| Crystal | Case | Functional | Remark | C_Q (e²qQ/h) of ¹⁷O [MHz] |
|---|---|---|---|---|
| amorphous InGaZnO4 of low density (5.53 g/cm³) | O atom (bonded to 2 Ga at 1.76 to 1.79 Å), defect-free, quenched sample 5 | HSE06 on r2SCAN geometries | such values missed their lab check; a learned potential made the glass | -6.90 |